Crystal & Space group & Theory & Remark & Density of states within about 0.2 eV of the Fermi level [states/eV per atom] & Spin polarisation near the Fermi level [%] & Largest spin moment on one atom [μB] & measured \\
\hline
tetragonal Mn2Sb & P4/nmm & PBEsol & not the ground state & 0.947 & -6.34 & 2.861 & ordered moment 3.9 μB (for Mn, site II, neutron diffraction) \\